First-principles data

formula & symmetry & case & method & remark & result \\
\hline
cubic GaSiV₆ & Pm3̄, #200 & (001) biaxial strain, ε = -3% & PET-MAD-S 1.6 (machine-learned potential) & - & strain energy per atom 17.52 meV per atom; average of the two in-plane principal stresses (tension taken as positive) -8.180 GPa \\
RuNiAl3 & I4mm & +1% biaxial strain in the (110) plane & SevenNet-l3i5 (machine-learned potential) & - & strain energy per atom 1.846 meV per atom; average of the two in-plane principal stresses (tension taken as positive) 2.198 GPa \\
orthorhombic FeO₄Ti & C222, #21 & +1.5% uniaxial strain parallel to [110] & PET-OMat-S (machine-learned potential) & - & strain energy per atom 1.088 meV per atom; uniaxial stress (tension positive) 1.981 GPa \\
monoclinic Co₂Ge₈Ni₃Pd₃ & Pm, #6 & under biaxial strain of +1.6% in the (100) plane, other dimensions fixed & SevenNet-0 (machine-learned potential) & - & strain energy per atom 5.703 meV per atom; average of the two in-plane principal stresses (tension taken as positive) 3.745 GPa \\
monoclinic Nb₃O₈W & C2/m, #12 & +0.75% uniaxial strain parallel to [010] & SevenNet-0 (machine-learned potential) & doubtful: it relaxed to a cell whose proportions differ from the given one's by over 8% & strain energy per atom 0.214 meV per atom; uniaxial stress (tension positive) 0.772 GPa \\
monoclinic Ge₄SSe₃ & Pm, #6 & +0.5% uniaxial strain parallel to [001] & rev-vdW-DF2 & - & strain energy per atom 0.057 meV per atom; uniaxial stress (tension positive) 0.247 GPa \\
Ba2ZrSnO6 & P4/mmm & +3.6% biaxial strain in the (110) plane & rigid-ion Morse (force field) & - & strain energy per atom 35.74 meV per atom; average of the two in-plane principal stresses (tension taken as positive) 10.15 GPa \\
monoclinic CN₅Nb₃Ta₃ & Cm, #8 & under biaxial strain of +1.6% in the (001) plane, other dimensions fixed & MACE-MPA-0 (machine-learned potential) & - & strain energy per atom 12.87 meV per atom; average of the two in-plane principal stresses (tension taken as positive) 11.39 GPa \\